Simulation summary

compound  case  theory  remark  initial-state O 1s binding-energy shift (relative to its element's mean in the defect-free film) [eV]  initial-state O 1s binding-energy shift (relative to the same atom without the defect) [eV]
amorphous InGaZnO₄  O atom (bonded to 1 In, 1 Ga and 1 Zn; 2.97 Å from the defect) at an O vacancy holding one H (charge +1; as H on metal; the missing O was bonded to 3 In and 1 Zn; nearest metals Zn at 2.1 Å, In at 2.1 Å, In at 2.6 Å, In at 2.8 Å and Ga at 3.0 Å)  r2SCAN  not checked against measurements; a learned potential made the glass; the structure isn't a minimum in HSE06; without the cell's charged background, about 0.2 eV higher per unit of positive charge; with the core hole its sign may differ  0.20  0.18
amorphous InGaZnO_x (In/Ga/Zn molar ratio 3/1/1)  O atom (bonded to 3 In and 1 Zn; 3.44 Å from the defect) at an O vacancy holding one H (charge -1; as H on metal; the missing O was bonded to 2 In and 1 Zn; nearest metals Ga at 1.1 Å, Zn at 1.8 Å, Zn at 2.0 Å, In at 3.3 Å and Zn at 3.4 Å)  r2SCAN  not checked against measurements; a learned potential made the glass; it may ionize in a larger cell; metals trap two of the electrons, and in HSE06 such forms are almost never as stable as charge +1; without the cell's charged background, about 0.2 eV higher per unit of positive charge; with the core hole its sign may differ  -0.21  -0.09
amorphous ternary oxide containing indium and zinc in a mole ratio of 1 to 3  O atom (bonded to 2 In and 1 Zn; 3.55 Å from the defect) at an O vacancy holding one H (charge -1; as H on metal; the missing O was bonded to 2 In and 2 Zn; nearest metals Zn at 1.8 Å, In at 2.0 Å, In at 2.3 Å, Zn at 2.4 Å and Zn at 3.3 Å)  r2SCAN  not checked against measurements; a learned potential made the glass; it may ionize in a larger cell; metals trap two of the electrons, and in HSE06 such forms are almost never as stable as charge +1; without the cell's charged background, about 0.2 eV higher per unit of positive charge; with the core hole its sign may differ  -0.61  0.13
amorphous ternary oxide containing indium and zinc in a mole ratio of 5 to 1  O atom (bonded to 4 In; 3.32 Å from the defect) at an O vacancy (charge +2; the missing O was bonded to 1 In and 2 Zn; nearest metals In at 2.4 Å, Zn at 2.4 Å, Zn at 2.7 Å, In at 3.6 Å and In at 3.7 Å)  r2SCAN  not checked against measurements; a learned potential made the glass; without the cell's charged background, about 0.2 eV higher per unit of positive charge; with the core hole its sign may differ  0.31  -0.07
amorphous Ga-Zn oxide (Ga:Zn = 1:2)  O atom (bonded to 1 Ga and 3 Zn; 2.86 Å from the defect) at an O vacancy holding one H (charge -1; as H on metal; the missing O was bonded to 1 Ga and 3 Zn; nearest metals Zn at 1.5 Å, Zn at 1.6 Å, Zn at 1.8 Å, Zn at 2.0 Å and Zn at 3.3 Å)  r2SCAN  not checked against measurements; a learned potential made the glass; metals trap two of the electrons, and in HSE06 such forms are almost never as stable as charge +1; without the cell's charged background, about 0.2 eV higher per unit of positive charge; with the core hole its sign may differ  0.29  -0.04
amorphous InGaZnO_x (In/Ga/Zn molar ratio 10/1/1)  O atom (bonded to 4 In; 3.49 Å from the defect) at an O vacancy (charge +2; the missing O was bonded to 3 In and 1 Zn; nearest metals Zn at 2.3 Å, In at 2.3 Å, In at 2.4 Å, In at 2.7 Å and Zn at 3.1 Å)  r2SCAN  not checked against measurements; a learned potential made the glass; without the cell's charged background, about 0.2 eV higher per unit of positive charge; with the core hole its sign may differ  0.81  0.30
amorphous InGaZnO_x (In/Ga/Zn molar ratio 4/2/3)  O atom (bonded to 2 In and 1 Zn; to 2 In and 2 Zn without the defect; 3.56 Å from the defect) at an O vacancy holding two H (charge +2; as one H on metal and a hydroxyl; the missing O was bonded to 3 In and 1 Zn; nearest metals In at 2.0 Å, Zn at 2.1 Å, In at 2.3 Å, In at 2.7 Å and Ga at 3.1 Å)  r2SCAN  not checked against measurements; a learned potential made the glass; without the cell's charged background, about 0.2 eV higher per unit of positive charge; with the core hole its sign may differ  -0.27  -0.33
amorphous InGaZnO_x (In/Ga/Zn molar ratio 1/1/4)  O atom (bonded to 3 In and 1 Ga; 2.67 Å from the defect) at an O vacancy (charge 0; the missing O was bonded to 1 In, 1 Ga and 1 Zn; nearest metals In at 1.9 Å, Zn at 2.0 Å, Ga at 2.0 Å, Zn at 3.2 Å and Zn at 3.3 Å)  r2SCAN  not checked against measurements; a learned potential made the glass; it may ionize in a larger cell; with the core hole its sign may differ  0.39  0.27
amorphous InGaZnO_x (In/Ga/Zn molar ratio 2/1/2)  O atom (bonded to 1 In, 1 Ga and 2 Zn; to 1 In, 1 Ga and 1 Zn without the defect; 3.15 Å from the defect) at an O vacancy (charge 0; the missing O was bonded to 2 In, 1 Ga and 1 Zn; nearest metals Zn at 1.5 Å, In at 1.9 Å, Ga at 2.5 Å, In at 2.6 Å and Zn at 3.1 Å)  r2SCAN  not checked against measurements; a learned potential made the glass; with the core hole its sign may differ  0.10  0.07
amorphous In-Zn oxide (In:Zn = 1:2)  O atom (bonded to 2 In and 2 Zn; 3.07 Å from the defect) (the higher in shift of 2 such) at interstitial H (charge -1; as a hydroxyl; nearest metals Zn at 2.4 Å, In at 2.4 Å, In at 2.8 Å, Zn at 3.0 Å and In at 3.0 Å)  r2SCAN  not checked against measurements; a learned potential made the glass; it may ionize in a larger cell; metals trap two of the electrons, and in HSE06 such forms are almost never as stable as charge +1; without the cell's charged background, about 0.2 eV higher per unit of positive charge; with the core hole its sign may differ  0.28  -0.07
amorphous InGaZnO_x (In/Ga/Zn molar ratio 2/1/1)  O atom (bonded to 2 In and 1 Zn; 3.76 Å from the defect) at an O vacancy holding one H (charge -1; as H on metal; the missing O was bonded to 2 In and 2 Zn; nearest metals Zn at 1.5 Å, Zn at 2.1 Å, In at 2.5 Å, In at 2.5 Å and In at 2.9 Å)  r2SCAN  not checked against measurements; a learned potential made the glass; it may ionize in a larger cell; metals trap two of the electrons, and in HSE06 such forms are almost never as stable as charge +1; includes a lasting rearrangement of the glass; without the cell's charged background, about 0.2 eV higher per unit of positive charge; with the core hole its sign may differ  -0.39  0.08
amorphous In-Zn oxide (In:Zn = 1:1)  O atom (bonded to 3 In and 1 Zn; 3.80 Å from the defect) at interstitial H (charge +1; as a hydroxyl; nearest metals Zn at 2.4 Å, Zn at 2.6 Å, In at 2.6 Å, In at 2.8 Å and In at 3.0 Å)  r2SCAN  not checked against measurements; a learned potential made the glass; without the cell's charged background, about 0.2 eV higher per unit of positive charge; with the core hole its sign may differ  0.57  0.12
amorphous In-Ga-Zn oxide (In:Ga:Zn = 1:3:2)  O atom (bonded to 3 In and 1 Ga; 3.89 Å from the defect) at an O vacancy holding one H (charge +1; as H on metal; the missing O was bonded to 1 In and 3 Ga; nearest metals Ga at 1.6 Å, Ga at 2.3 Å, In at 2.4 Å, Ga at 2.5 Å and Ga at 3.1 Å)  r2SCAN  not checked against measurements; a learned potential made the glass; without the cell's charged background, about 0.2 eV higher per unit of positive charge; with the core hole its sign may differ  0.10  -0.10
amorphous InGaZnO_x (In/Ga/Zn molar ratio 2/3/1)  O atom (bonded to 2 In and 2 Zn; 3.78 Å from the defect) at an O vacancy (charge 0; the missing O was bonded to 2 In, 1 Ga and 1 Zn; nearest metals Ga at 1.6 Å, In at 1.7 Å, Zn at 2.1 Å, In at 2.5 Å and In at 3.5 Å)  r2SCAN  not checked against measurements; a learned potential made the glass; with the core hole its sign may differ  0.37  0.04
amorphous ternary oxide containing indium and gallium in a mole ratio of 3 to 1  O atom (bonded to 4 In; 3.26 Å from the defect) at an O vacancy (charge 0; the missing O was bonded to 3 In; nearest metals In at 1.7 Å, In at 2.0 Å, In at 2.1 Å, In at 3.7 Å and In at 3.7 Å)  r2SCAN  not checked against measurements; a learned potential made the glass; the structure isn't a minimum in HSE06; it may ionize in a larger cell; with the core hole its sign may differ  -0.05  0.17
amorphous InGaZnO_x (In/Ga/Zn molar ratio 1/3/6)  O atom (bonded to 1 Ga and 3 Zn; 3.28 Å from the defect) at an O vacancy holding two H (charge +2; as one H on metal and a hydroxyl; the missing O was bonded to 1 In, 1 Ga and 2 Zn; nearest metals Ga at 1.9 Å, Zn at 2.0 Å, Zn at 2.2 Å, In at 3.1 Å and Ga at 3.5 Å)  r2SCAN  not checked against measurements; a learned potential made the glass; without the cell's charged background, about 0.2 eV higher per unit of positive charge; with the core hole its sign may differ  -0.45  -0.02